* WTiLiO5 (Amm2): PBEsol lattice constant a 10.10 Å, lattice constant b 3.783 Å, lattice constant c 9.709 Å, density 5.705 g/cm³, mean distance to the nearest neighbour 1.876 Å, shortest distance from O to its first shell of neighbours 1.801 Å
* ReMoW2S8 (P3m1), -1.6% biaxial strain in the (0001) plane: PBE+D3(BJ) lattice constant a 3.098 Å, lattice constant c 24.27 Å, density 7.460 g/cm³, mean distance to the nearest neighbour 2.397 Å, shortest distance from Mo to its first shell of neighbours 2.389 Å, longest distance from Mo to its first shell of neighbours 2.391 Å
* ordered Ge0.25Si0.75O2 (C2): rigid-ion Morse (force field) volume 14.5 Å³/atom
* PbSi7C8 (P3m1), -0.75% uniaxial strain along [0001]: LDA (remark: doubtful: the gap is so narrow that the bands may be crossed or inverted) calculated smallest direct gap 1.164 eV